Simulation summary

## ErGa$_{2}$/silicon(100)
r2SCAN results
interface energy per unit area: 0.79 J m⁻²

## Zr3Si2 on Si(001), with segregated Mo
r2SCAN results
interface energy per unit area: 0.65 J m⁻²

## rhodium silicide/zinc telluride (001)
r2SCAN results
interface energy per unit area: 1.56 J m⁻²

## TaV$_{2}$/aluminum nitride (000-1)
r2SCAN results
interface energy per unit area: 2.30 J m⁻²

## VCoSi/6H-SiC(0001)
r2SCAN results
interface energy per unit area: 2.58 J m⁻²

## RhPb/SiGe(110)
r2SCAN results
interface energy per unit area: -0.30 J m⁻²

## CaBi$_{2}$/germanium(100)
r2SCAN results
interface energy per unit area: 0.09 J m⁻²

## indium bismuthide/β-Ga$_{2}$O$_{3}$(-201)
r2SCAN results
interface energy per unit area: 0.89 J m⁻²

## YIn$_{3}$/germanium(110)
r2SCAN results
interface energy per unit area: 0.41 J m⁻²

## divanadium carbide/4H-SiC(0001)
r2SCAN results
interface energy per unit area: 2.66 J m⁻²

## tantalum digermanide/gallium phosphide (110)
r2SCAN results
interface energy per unit area: 1.22 J m⁻²

## ruthenium diboride/diamond(110)
r2SCAN results
interface energy per unit area: 4.19 J m⁻²